When an O atom (bonded to 4 In; 2.88 Å from the defect) at an O vacancy holding one H (charge +1; as H on metal; the missing O was bonded to 3 In and 1 Ga; nearest metals Ga at 1.7 Å, In at 2.3 Å, In at 2.6 Å, In at 2.7 Å and In at 3.3 Å) in amorphous InGaZnO_x (In/Ga/Zn molar ratio 3/1/1) is calculated with DFT (r2SCAN) (remark: not checked against measurements; a learned potential made the glass; without the cell's charged background, about 0.2 eV higher per unit of positive charge; with the core hole its sign may differ), the initial-state ΔBE(O 1s) vs. the O mean in the defect-free film is 0.48 eV and the initial-state contribution to the O 1s binding energy shift, referenced to the same atom with no defect present is 0.09 eV. When an O atom (bonded to 2 In and 1 Ga; 3.62 Å from the defect) at interstitial H (charge +1; as a hydroxyl; nearest metals Zn at 2.3 Å, Ga at 2.4 Å, Zn at 2.8 Å, In at 3.0 Å and Ga at 3.1 Å) in amorphous InGaZnO<sub>4</sub> (a-InGaZnO<sub>4</sub>) is calculated with DFT (r2SCAN) (remark: not checked against measurements; a learned potential made the glass; the structure isn't a minimum in HSE06; includes a lasting rearrangement of the glass; without the cell's charged background, about 0.2 eV higher per unit of positive charge; with the core hole its sign may differ), the initial-state ΔBE(O 1s) vs. the O mean in the defect-free film is -0.32 eV and the initial-state contribution to the O 1s binding energy shift, referenced to the same atom with no defect present is 0.10 eV. When an O atom (neighbours In at 2.02 Å (which has 6 O), In at 2.04 Å (5 O), In at 2.18 Å (6 O); 3.59 Å from the defect) at interstitial H (charge -1; as H on metal; nearest metals In at 1.8 Å, In at 2.2 Å, In at 2.8 Å, In at 3.4 Å and In at 3.5 Å) in amorphous In<sub>2</sub>O<sub>3</sub> (a-In<sub>2</sub>O<sub>3</sub>) is calculated with DFT (r2SCAN) (remark: not checked against measurements; a learned potential made the glass; usually not the lowest form at this charge; without the cell's charged background, about 0.2 eV higher per unit of positive charge; with the core hole its sign may differ), the initial-state ΔBE(O 1s) vs. the O mean in the defect-free film is -0.49 eV and the initial-state contribution to the O 1s binding energy shift, referenced to the same atom with no defect present is -0.29 eV. We ran DFT (r2SCAN) on an O atom (bonded to 1 In, 1 Ga and 2 Zn; 3.46 Å from the defect) at interstitial H (charge +1; as a hydroxyl; nearest metals Zn at 2.5 Å, Ga at 2.5 Å, In at 2.6 Å, Ga at 2.7 Å and In at 2.8 Å) in amorphous InGaZnO_x (In/Ga/Zn molar ratio 2/1/1) (remark: not checked against measurements; a learned potential made the glass; without the cell's charged background, about 0.2 eV higher per unit of positive charge; with the core hole its sign may differ) and found that its initial-state ΔBE(O 1s) vs. the O mean in the defect-free film is 0.44 eV and its initial-state contribution to the O 1s binding energy shift, referenced to the same atom with no defect present is 0.00 eV. When an O atom (bonded to 4 In; 2.59 Å from the defect) at interstitial H (charge -1; as H on metal; nearest metals In at 1.8 Å, In at 2.6 Å, In at 2.7 Å, In at 3.0 Å and In at 3.1 Å) in amorphous In-Zn-O with In:Zn = 5:1 is calculated with DFT (r2SCAN) (remark: not checked against measurements; a learned potential made the glass; usually not the lowest form at this charge; without the cell's charged background, about 0.2 eV higher per unit of positive charge; with the core hole its sign may differ), the initial-state ΔBE(O 1s) vs. the O mean in the defect-free film is -0.13 eV and the initial-state contribution to the O 1s binding energy shift, referenced to the same atom with no defect present is -0.12 eV. We ran DFT (r2SCAN) on an O atom (bonded to 3 In and 1 Zn; 1.88 Å from the defect) at an O vacancy (charge +2; the missing O was bonded to 2 In, 1 Ga and 1 Zn; nearest metals Zn at 1.9 Å, In at 2.3 Å, In at 2.5 Å, Ga at 2.5 Å and Ga at 3.6 Å) in amorphous In-Ga-Zn oxide (In:Ga:Zn = 10:1:1) (remark: not checked against measurements; a learned potential made the glass; without the cell's charged background, about 0.2 eV higher per unit of positive charge; with the core hole its sign may differ) and found that its initial-state ΔBE(O 1s) vs. the O mean in the defect-free film is 0.60 eV and its initial-state contribution to the O 1s binding energy shift, referenced to the same atom with no defect present is 0.44 eV. We ran DFT (r2SCAN) on an O atom (neighbours Ga at 1.90 Å (which has 4 O), Zn at 2.11 Å (4 O), In at 2.25 Å (5 O), In at 2.26 Å (6 O); 2.52 Å from the defect) at an O vacancy holding one H (charge -1; as H on metal; the missing O was bonded to 2 In, 1 Ga and 1 Zn; nearest metals Zn at 1.9 Å, Ga at 2.0 Å, In at 2.1 Å, In at 2.4 Å and Ga at 3.4 Å) in amorphous InGaZnO_x (In/Ga/Zn molar ratio 3/1/2) (remark: not checked against measurements; a learned potential made the glass; it may ionize in a larger cell; metals trap two of the electrons, and in HSE06 such forms are almost never as stable as charge +1; without the cell's charged background, about 0.2 eV higher per unit of positive charge; with the core hole its sign may differ) and found that its initial-state ΔBE(O 1s) vs. the O mean in the defect-free film is 0.83 eV and its initial-state contribution to the O 1s binding energy shift, referenced to the same atom with no defect present is 0.51 eV. We ran DFT (r2SCAN) on an O atom (bonded to 1 In and 2 Zn; to 1 In and 3 Zn without the defect; 3.06 Å from the defect) at an O vacancy holding one H (charge +1; as H on metal; the missing O was bonded to 3 In and 1 Zn; nearest metals Zn at 2.0 Å, In at 2.1 Å, In at 2.2 Å, In at 2.7 Å and Zn at 2.8 Å) in amorphous In-Zn-O with In:Zn = 1:3 (remark: not checked against measurements; a learned potential made the glass; without the cell's charged background, about 0.2 eV higher per unit of positive charge; with the core hole its sign may differ) and found that its initial-state ΔBE(O 1s) vs. the O mean in the defect-free film is -0.11 eV and its initial-state contribution to the O 1s binding energy shift, referenced to the same atom with no defect present is -0.09 eV. We ran DFT (r2SCAN) on an O atom (bonded to 2 In and 2 Zn; 3.25 Å from the defect) at an O vacancy holding one H (charge +1; as H on metal; the missing O was bonded to 2 In and 2 Zn; nearest metals Zn at 2.0 Å, Zn at 2.1 Å, In at 2.1 Å, In at 2.4 Å and Zn at 3.4 Å) in amorphous In-Zn-O with In:Zn = 1:2 (remark: not checked against measurements; a learned potential made the glass; without the cell's charged background, about 0.2 eV higher per unit of positive charge; with the core hole its sign may differ) and found that its initial-state ΔBE(O 1s) vs. the O mean in the defect-free film is 0.49 eV and its initial-state contribution to the O 1s binding energy shift, referenced to the same atom with no defect present is 0.15 eV.